DFT results

monoclinic ordered Si2.5Ge1.5C (space group Cm, monoclinic) (under 12 GPa) was studied in r2SCAN, where its theoretical energy gap equals 0.00 eV. tetragonal Nb3Pd2 (space group I4/mmm, tetragonal) was studied in PET-OMAD-S (machine-learned potential), where its E_form equals -0.25 eV atom⁻¹.